{"formula": "K3FeF6", "sg": "Fm-3m", "xc": "r²SCAN+U", "calculated density [g/cm3]": 2.81}
{"formula": "Sr2Pd3CuSb4", "sg": "P-4m2", "xc": "r²SCAN", "calculated density [g/cm3]": 7.46}